Computed values

delafossite CuPrO₂ was studied in r2SCAN, where its Pr 5d PDOS per atom integrated over occupied states equals 1.2, its band center ε_5d − E_VBM of occupied Pr states equals -3.39 eV, its Cu 3d PDOS per atom integrated over occupied states equals 9.5, its band center ε_3d − E_VBM of occupied Cu states equals -1.07 eV, its O 2p PDOS per atom integrated over occupied states equals 5.0 and its band center ε_2p − E_VBM of occupied O states equals -3.29 eV.
Within r2SCAN+rVV10, K4LaAc3Te8 [R-3m] is found to have an Ac 5f PDOS per atom integrated over occupied states of 0.4, a band center ε_5f − E_VBM of occupied Ac states of -1.73 eV, a Te 5s PDOS per atom integrated over occupied states of 1.7, a band center ε_5s − E_VBM of occupied Te states of -9.47 eV, a Te 5p PDOS per atom integrated over occupied states of 4.8 and a band center ε_5p − E_VBM of occupied Te states of -1.08 eV.
Within r2SCAN, SnNiNb₂ [P4/mmm, No. 123] is found to have a Nb 4d PDOS per atom integrated over occupied states of 4.4, a Nb 4d-band center vs. E_F (occupied states) of -2.24 eV, a Ni 3d PDOS per atom integrated over occupied states of 8.8, a Ni 3d-band center vs. E_F (occupied states) of -1.77 eV, a Sn 5s PDOS per atom integrated over occupied states of 1.2 and a Sn 5s-band center vs. E_F (occupied states) of -8.60 eV.
Os₃Sc₂Pa [P-3m1, No. 164] was studied in r2SCAN, where its Pa 6d PDOS per atom integrated over occupied states equals 3.5, its Pa 6d-band center vs. E_F (occupied states) equals -3.46 eV, its Pa 5f PDOS per atom integrated over occupied states equals 1.7, its Pa 5f-band center vs. E_F (occupied states) equals -2.08 eV, its Sc 3d PDOS per atom integrated over occupied states equals 1.8 and its Sc 3d-band center vs. E_F (occupied states) equals -2.57 eV.
Within r2SCAN+rVV10, ordered Mg₀.₂Cd₀.₈Te [R3m, No. 160] is found to have a Cd 4d PDOS per atom integrated over occupied states of 10, a band center ε_4d − E_VBM of occupied Cd states of -8.25 eV, a Te 5s PDOS per atom integrated over occupied states of 1.9, a band center ε_5s − E_VBM of occupied Te states of -10.70 eV, a Te 5p PDOS per atom integrated over occupied states of 5.1 and a band center ε_5p − E_VBM of occupied Te states of -1.94 eV.
Within r2SCAN+U, CoTa₃P₆O₂₄ [P1, No. 1] is found to have an O 2p PDOS per atom integrated over occupied states of 5.0 and a band center ε_2p − E_VBM of occupied O states of -3.00 eV.
ordered Cd₀.₂₅Zn₀.₇₅Se [Amm2, No. 38] was studied in r2SCAN+rVV10, where its Cd 4d PDOS per atom integrated over occupied states equals 10, its band center ε_4d − E_VBM of occupied Cd states equals -7.99 eV, its Zn 3d PDOS per atom integrated over occupied states equals 10, its band center ε_3d − E_VBM of occupied Zn states equals -6.49 eV, its Se 4p PDOS per atom integrated over occupied states equals 5.2 and its band center ε_4p − E_VBM of occupied Se states equals -2.48 eV.
ScHoS₃ [Pnma, No. 62] was studied in r2SCAN, where its Ho 5d PDOS per atom integrated over occupied states equals 1.8, its Sc 3d PDOS per atom integrated over occupied states equals 1.6, its S 3p PDOS per atom integrated over occupied states equals 4.8 and its band center ε_3p − E_VBM of occupied S states equals -2.27 eV.
Within r2SCAN, Pt₄Pd₃V [C2/m, No. 12] is found to have a V 3d PDOS per atom integrated over occupied states of 3.7, a V 3d-band center vs. E_F (occupied states) of -2.40 eV, a Pd 4d PDOS per atom integrated over occupied states of 9.2, a Pd 4d-band center vs. E_F (occupied states) of -3.03 eV, a Pt 5d PDOS per atom integrated over occupied states of 8.9 and a Pt 5d-band center vs. E_F (occupied states) of -3.49 eV.
Within r2SCAN+rVV10, C13H13ClN2OS [P-1] is found to have a N 2p PDOS per atom integrated over occupied states of 3.5, a band center ε_2p − E_VBM of occupied N states of -5.92 eV, a S 3p PDOS per atom integrated over occupied states of 4.4, a band center ε_3p − E_VBM of occupied S states of -1.28 eV, a Cl 3p PDOS per atom integrated over occupied states of 5.1 and a band center ε_3p − E_VBM of occupied Cl states of -3.31 eV.
Pt₂Co₃Nb₂ [C2/m, No. 12] was studied in r2SCAN, where its Nb 4d PDOS per atom integrated over occupied states equals 4.3, its Nb 4d-band center vs. E_F (occupied states) equals -3.10 eV, its Co 3d PDOS per atom integrated over occupied states equals 7.8, its Co 3d-band center vs. E_F (occupied states) equals -2.20 eV, its Pt 5d PDOS per atom integrated over occupied states equals 8.9 and its Pt 5d-band center vs. E_F (occupied states) equals -4.05 eV.
AlZrMgSc [F-43m, No. 216] was studied in r2SCAN, where its Sc 3d PDOS per atom integrated over occupied states equals 2.0, its Sc 3d-band center vs. E_F (occupied states) equals -1.38 eV, its Zr 4d PDOS per atom integrated over occupied states equals 3.4, its Zr 4d-band center vs. E_F (occupied states) equals -1.58 eV, its Al 3p PDOS per atom integrated over occupied states equals 2.8 and its Al 3p-band center vs. E_F (occupied states) equals -2.27 eV.
Within r2SCAN, Fe₃GeC [Cmcm, No. 63] is found to have a C 2p PDOS per atom integrated over occupied states of 3.4 and a C 2p-band center vs. E_F (occupied states) of -5.83 eV.
Within r2SCAN, ordered LaGe₁.₅Si₀.₅ [Imm2, No. 44] is found to have a La 5d PDOS per atom integrated over occupied states of 2.1, a La 5d-band center vs. E_F (occupied states) of -2.55 eV, a La 4f PDOS per atom integrated over occupied states of 0.2, a La 4f-band center vs. E_F (occupied states) of -1.54 eV, a Ge 4s PDOS per atom integrated over occupied states of 1.4 and a Ge 4s-band center vs. E_F (occupied states) of -8.68 eV.
C₁₀H₁₁BrClNO₃ [P2₁, No. 4] was studied in r2SCAN+rVV10, where its C 2p PDOS per atom integrated over occupied states equals 2.7, its band center ε_2p − E_VBM of occupied C states equals -4.98 eV, its H 1s PDOS per atom integrated over occupied states equals 0.7, its band center ε_1s − E_VBM of occupied H states equals -5.39 eV, its O 2p PDOS per atom integrated over occupied states equals 4.7 and its band center ε_2p − E_VBM of occupied O states equals -3.54 eV.
Sn₄SbSe₃ [I4/mmm, No. 139] was studied in r2SCAN+rVV10, where its Sn 5s PDOS per atom integrated over occupied states equals 1.8, its Sn 5s-band center vs. E_F (occupied states) equals -6.42 eV, its Sn 5p PDOS per atom integrated over occupied states equals 1.9, its Sb 5s PDOS per atom integrated over occupied states equals 1.6, its Sb 5s-band center vs. E_F (occupied states) equals -9.54 eV and its Sb 5p PDOS per atom integrated over occupied states equals 3.4.
Within r2SCAN, GaLiSiO₄ [Pna2₁, No. 33] is found to have a Ga 4s PDOS per atom integrated over occupied states of 0.5, a band center ε_4s − E_VBM of occupied Ga states of -5.68 eV, a Ga 4p PDOS per atom integrated over occupied states of 0.8, a band center ε_4p − E_VBM of occupied Ga states of -3.35 eV, a Si 3p PDOS per atom integrated over occupied states of 0.9 and a band center ε_3p − E_VBM of occupied Si states of -3.53 eV.
Within r2SCAN+rVV10, C₁₈H₂₀N₄ [P-1, No. 2] is found to have a C 2p PDOS per atom integrated over occupied states of 2.9, a band center ε_2p − E_VBM of occupied C states of -4.72 eV, a H 1s PDOS per atom integrated over occupied states of 0.7, a band center ε_1s − E_VBM of occupied H states of -5.18 eV, a N 2p PDOS per atom integrated over occupied states of 3.6 and a band center ε_2p − E_VBM of occupied N states of -3.00 eV.
HfLiCs₂Sb₂ [Ibam, No. 72] was studied in r2SCAN+rVV10, where its Sb 5p PDOS per atom integrated over occupied states equals 4.3 and its band center ε_5p − E_VBM of occupied Sb states equals -2.25 eV.
Bi₂Pd₂K [C2/m, No. 12] was studied in r2SCAN+rVV10, where its K 3p PDOS per atom integrated over occupied states equals 6.0, its K 3p-band center vs. E_F (occupied states) equals -14.67 eV, its Pd 4d PDOS per atom integrated over occupied states equals 9.4, its Pd 4d-band center vs. E_F (occupied states) equals -2.96 eV, its Bi 6s PDOS per atom integrated over occupied states equals 1.8 and its Bi 6s-band center vs. E_F (occupied states) equals -11.20 eV.
C₁₂H₂₀N₂O₂S [P2₁, No. 4] was studied in r2SCAN+rVV10, where its C 2p PDOS per atom integrated over occupied states equals 2.8, its band center ε_2p − E_VBM of occupied C states equals -4.46 eV, its H 1s PDOS per atom integrated over occupied states equals 0.7, its band center ε_1s − E_VBM of occupied H states equals -4.53 eV, its O 2p PDOS per atom integrated over occupied states equals 4.6 and its band center ε_2p − E_VBM of occupied O states equals -3.42 eV.
C₁₀H₁₇NO [P-1, No. 2] was studied in r2SCAN+rVV10, where its N 2p PDOS per atom integrated over occupied states equals 3.2 and its band center ε_2p − E_VBM of occupied N states equals -4.44 eV.
Pt₅Ni₄ [I4/mmm, No. 139] was studied in r2SCAN, where its Ni 3d PDOS per atom integrated over occupied states equals 8.7, its Ni 3d-band center vs. E_F (occupied states) equals -2.32 eV, its Pt 5d PDOS per atom integrated over occupied states equals 9.0 and its Pt 5d-band center vs. E_F (occupied states) equals -3.57 eV.
MgK₂H₄ [I4/mmm, No. 139] was studied in r2SCAN, where its K 3p PDOS per atom integrated over occupied states equals 6.0, its band center ε_3p − E_VBM of occupied K states equals -12.83 eV, its H 1s PDOS per atom integrated over occupied states equals 1.6 and its band center ε_1s − E_VBM of occupied H states equals -1.26 eV.